First-principles data

one N2 molecule on free-standing monolayer h-BN with a triangular nine-atom hole (six B and three N) whose 9 rim atoms each carry one H, at the transition state for passing through by r2SCAN+rVV10 (remark: a lower path may be missing) -> aperture expansion (mean in-plane nearest-neighbor displacement away from the guest) 0.07 angstrom, maximum atomic displacement Δr_max within the membrane 0.29 angstrom, substrate deformation energy 0.05 eV, total magnetic moment 0.00 μB
single HF molecule on freestanding graphene with a pore formed by removing one six-carbon ring and substituting O for the 6 edge atoms, at the transition state for passing through by r2SCAN+rVV10 -> aperture expansion (mean in-plane nearest-neighbor displacement away from the guest) -0.01 angstrom, maximum atomic displacement Δr_max within the membrane 0.01 angstrom, substrate deformation energy 0.01 eV, total magnetic moment 0.00 μB